When SiF4 adsorbed on bare wurtzite ZnO(10-10) (coverage 0.75 per nm², intact) is calculated with r2SCAN+rVV10 (remark: not checked against measurements), the adsorption energy (negative if bound) is -1.90 eV.

When Si(OH)₂(CH₃)₂ + HF → CH₄ + SiF(OH)₂(CH₃) (in water) (undissociated molecules at 1 mol/L in pure water, no explicit solvent) is calculated with r2SCAN-D4/SMD//B3LYP-D4 (remark: checked against only a few measurements; the continuum hydrates HF too weakly), the Gibbs energy of reaction at 25 °C is -150.4 kJ/mol.

When the band of the C-C stretch of CH3 bonded to C (the 3rd highest in wavenumber of 3 such; 2 modes per cell) at the reacting site after the step N-H* + Mo(NtBu)2(NMe2)2 → N-Mo(NtBu)2(NMe2)* + HNMe2 on β-Si3N4(0001) with 6.0 NH2 and 6.0 NH per nm² (1.5 nm² cell) is calculated with PBEsol (remark: not checked against measurements; the product may have lower forms), the infrared intensity (per cell, field normal to the surface) is 1.4 km/mol.

We ran HSE06 on r2SCAN geometries on an extra Y atom in organosilicate glass (SiCOH) with CH2 as a quarter of its bridges (charge 0, mean over cells' lowest sites) (remark: not checked against measurements; the glass is a bond-switching model) and found that its solution energy (against a free Y atom) is -2.77 eV.

When Nb on Ga's site in zinc-blende GaAs (F-43m) (charge +1, 1 unpaired electron, no free-carrier scattering, 1e20 defects/cm³, 300 K, relaxation-time approximation) is calculated with HSE06 (partly with r2SCAN force constants) + T-matrix and Boltzmann transport (remark: the same calculation in r2SCAN missed its lab check on dopants that give free carriers; the defect's scattering is probably a little low; leaves out scattering by the defect's spin or reorientation; from a small supercell, whose images affect the defect strongly), the phonon frequency (below which 50% of the heat is carried) is 1.5 THz and the phonon mean free path (below which 50% of the heat is carried) is 180 nm.

We ran PBE0-D3(BJ) on r2SCAN+rVV10 geometries on the reaction Si-O + HCl → Si-Cl + H-O of one molecule with one Si-O bond in vitreous Hf₂Si₂O₅N₂ (at one 1.67 Å bond picked as typical, with the attacked Si bonded to 2 O and 2 N, and the leaving O to 2 Si at an angle of 129° to the bond) (remark: not checked against measurements; a learned potential made the glass; other bonds change too; the search is unsure in glasses with a metal) and found that its energy of the molecule beside the bond before it reacts (relative to the free gas and the empty glass) is 1.42 eV.

We ran HSE06-D3(BJ)//r2SCAN+rVV10 on the reaction Al* + 3 F* + Htfac(g) → Al vacancy + AlF2(tfac)(g) + HF(g) (tfac = trifluoroacetylacetonate) at a top Al atom (originally bonded to 5 F) on α-AlF3(01-12) at its fivefold site (1.92 nm² cell) (remark: r2SCAN+rVV10 missed its lab check on which materials etch) and found that its overall reaction energy per atom removed is 4.20 eV.

When a neutral Sn atom on Ga's site in H-precovered GaN(0001) (H on three top atoms in four, 1.05 nm² cell) is calculated with RPBE//r2SCAN+rVV10 (remark: r2SCAN+rVV10 missed its lab check; the polar slab has an unscreened field; the reference has a trapped carrier, so it depends on that one's depth), the segregation energy from the fifth atomic layer to the top atomic layer (a covered site) (negative if favourable) is -0.93 eV, the segregation energy from the fifth atomic layer to the top atomic layer (a threefold site) (negative if favourable) is -1.48 eV and the segregation energy from the fifth atomic layer to the third atomic layer (negative if favourable) is -0.34 eV.

When polar orthorhombic (Pca21) Hf₀.₅Zr₀.₅O₂ with Mg on 6.25% of the cation sites and compensating vacancies on 3.12% of the O sites (clamped to the polar phase's (111) plane at +2% biaxial strain, in its own lowest orientation, one quasi-random Hf15Zr15Mg2O62 cell) is calculated with PBEsol (remark: not checked against measurements), the energy relative to the polar Pca21 film is -0.3 meV per formula unit.

When cyclo[CCCHCHCH]* → CCHCHCHC* on Ir(100) is calculated with harmonic transition-state theory on optB88-vdW//rev-vdW-DF2 (remark: the same calculation in rev-vdW-DF2 missed its lab check on barriers), the log10 of the forward rate constant in s⁻¹ (200 °C) is 5.8, the log10 of the forward rate constant in s⁻¹ (300 °C) is 7.3, the log10 of the forward rate constant in s⁻¹ (400 °C) is 8.3 and the log10 of the backward rate constant in s⁻¹ (300 °C) is 4.1.

When the reaction Ba* + 2 F* + 2 HI(g) → Ba vacancy + BaI2(g) + 2 HF(g) at a top Ba atom (originally bonded to 7 F) on BaF₂(111) surface (1.48 nm² cell) is calculated with r2SCAN+rVV10 (remark: this method missed its lab check on which materials etch), the overall reaction energy per atom removed is 5.28 eV.

When an O atom (bonded to 1 In and 2 Ga at 1.85 to 2.13 Å) in In-Ga-Zn oxide (amorphous, 1:2:1 metal atomic ratio) (defect-free, quenched sample 7) is calculated with HSE06 on r2SCAN geometries (remark: such values missed their lab check; a learned potential made the glass), the quadrupole coupling C_Q of ¹⁷O is 4.64 MHz.

We ran transition-state theory with Eckart tunneling on r2SCAN-D4//ωB97X-D3(BJ) on the vapor-phase protonolysis MeCpPtMe3 + PH₃ → Pt(CH₃)₃(PH₂) + MeCpH (MeCpH: 1-methylcyclopentadiene) (remark: the same calculation in ωB97M-V missed its lab check on rates) and found that its log10 of the rate constant in cm³ molecule⁻¹ s⁻¹ (100 °C, high-pressure limit) is -22.5, its log10 of the rate constant in cm³ molecule⁻¹ s⁻¹ (200 °C, high-pressure limit) is -20.3, its log10 of the rate constant in cm³ molecule⁻¹ s⁻¹ (300 °C, high-pressure limit) is -19.1 and its log10 of the rate constant in cm³ molecule⁻¹ s⁻¹ (400 °C, high-pressure limit) is -18.2.

We ran HISS on a C-for-La substitution in A-type La₂O₃ (net spin 3 μB at charge +4 and 2 μB at charge +3, in a metastable form at charge +3) (remark: it has rearranged away from the named sites; the same atoms are lower as another defect; the spin is unsure; such values missed their lab check) and found that its vertical emission energy if radiative (electron capture at charge +4) is 3.74 eV.

When the reaction Sc(acac)3(g) + SiH2I2(g) → ScSi(s) + 9/2 C2H2(g) + 6 CO(g) + 7 H2(g) + 2 I(g) (acac: acetylacetonate) is calculated with r2SCAN+rVV10//rev-vdW-DF2 (remark: this method missed its lab check, putting depositions too far uphill), the electronic reaction energy is 30.28 eV, the reaction free energy with each gas at 1 bar (200 °C) is 16.35 eV, the reaction free energy with each gas at 1 bar (300 °C) is 13.89 eV and the reaction free energy with each gas at 1 bar (400 °C) is 11.42 eV.

When a defect pair of the H interstitial and a Mg-for-Al substitution in 2H-AlN (charge -1, spin 1/2, about Cs symmetry, nucleus: N with 4 Al at 1.89 to 1.92 Å, 2.32 Å from the atom with the most spin) is calculated with PBEsol on HSE06 geometries (remark: this charge is never the stable one), the isotropic ¹⁴N hyperfine coupling a is 7.62 MHz, the axial ¹⁴N hyperfine coupling b (A∥ = a + 2b) is 2.84 MHz, the quadrupole coupling eQVzz/h of ¹⁴N is 0.04 MHz and the net spin on the atom (in its Voronoi cell) is 0.054 electrons.

When the Cl interstitial in IrSi (Pnma, No. 62) (under 1 bar each of HCl and H2, if no compound forms) is calculated with r²SCAN (remark: not checked against measurements; the small cell strains the interstitial, raising its energy), the log10 of the solubility in Cl atoms per host atom (100 °C) is -83.4, the log10 of the solubility in Cl atoms per host atom (400 °C) is -48.7 and the log10 of the solubility in Cl atoms per host atom (800 °C) is -32.4.

We ran r2SCAN molecular dynamics on one impact of a neutral 5 eV Cl atom on amorphous SiO₂ with a free OH surface concentration of 1.4 × 10¹⁴ cm⁻² (incident along the normal, aimed at a point 0.1 Å from the highest Si atom, on a line that passes 1.28 Å from O at the top and 1.96 Å from H 0.1 Å above the top, slab at 0 K) (remark: not checked against measurements; one trajectory, not a mean; a learned potential made the glass) and found that its number of the slab's bonds left broken is 0.00.

When a near-interface interstitial O atom in the Al₂O₃-on-GaN(0001) stack (3.2 Å into the GaN from interface 1, the Ga face, (0001), of GaN against Al2O3, bonded to 4 Ga at charge +2, bonded to 2 Ga + 1 N at charge 0) is calculated with HSE06 (remark: one site in one model; includes a wider rearrangement of the stack; the defect moves or rebonds away from this site; this method missed its lab check; includes rebonding), the mass-weighted displacement ΔQ between the charge states (+2/0) is 13.0 amu^½ Å.

We ran harmonic transition-state theory on RPBE//rev-vdW-DF2 on Rh(Me-amd)(CO)₂* → Rh(CH₃NC(CH₃)NCH₂)(CO)₂* + H* on Rh(111) with 5.1 C₂H₅ nm⁻² preadsorbed (1.57 nm² cell, Me-amd: N,N'-dimethylacetamidinate) (remark: any barrier to entering the layer is left out; may be too fast, as any rise to the separated fragments isn't counted) and found that its log10 of the reaction probability per collision from the gas (300 °C, if the layer doesn't block it) is -36.2.

When Sn on Ga's site near the interface of amorphous HfO2 on amorphous InGa3Zn2O8 (0.4 Å into the amorphous InGa3Zn2O8 from interface 2, at a site bonded to 4 O) is calculated with HSE06 (remark: one site in one model), the net spin moment (charge state 0) is 1 μB, the length of the Sn atom's shortest bond, to O (charge state 0) is 2.041 Å, the intrinsic atomic orbital (IAO) charge of the Sn atom (charge state 0) is 1.37 e and the largest Hirshfeld spin of one atom, on Sn (charge state 0) is 0.36 μB.

We ran RPBE//r2SCAN+rVV10 on the reaction Zr* + CO(g) → Zr(CO)* at a top Zr atom (originally bonded to 6 F) on amorphous form of ZrF₄ (1.39 nm² cell) (remark: not checked against measurements; one site of one small amorphous model) and found that its reaction energy of the ligand's uptake is 0.18 eV.

We ran PBEsol on r2SCAN+rVV10 geometries on a shorted capacitor of polar (Pca21) Hf0.5Zr0.5O2 (001) between Ta-ended TaN(111) electrodes (8 cation planes thick, ordered alloy, rock-salt TaN strained to fit the film, abrupt single-domain model, polarization counted from cubic fluorite, with 1/2 N added for each outermost cation at its top interface, polarized away from the top interface) (remark: the same calculation in HSE06 missed its lab check; an electrode reconstructed) and found that its electron barrier (interface that the polarization points away from) is 0.86 eV, its electron barrier (interface that the polarization points toward) is 1.58 eV, its hole barrier (interface that the polarization points away from) is 3.20 eV and its hole barrier (interface that the polarization points toward) is 2.48 eV.

We ran PBEsol at r2SCAN's lattice on N on O's site next to N on O's site in HfO2 (Pca21) (charge +3, at a 3-fold site of O and a 4-fold site of O, C1 symmetry) and found that its bond length N-N (at the defect) is 1.181 Å.